{"compound": "Co2MnTa2V", "space_group": "C2/m, #12", "method": "PBEsol+SOC", "net magnetic moment [μB per atom]": 0.23}
{"compound": "Au5Mn", "space_group": "P-62m, #189", "system": "[0001]–[1-100] shear strain: +4.5%", "method": "DFT (PBEsol)", "net magnetic moment [μB per atom]": 0.71}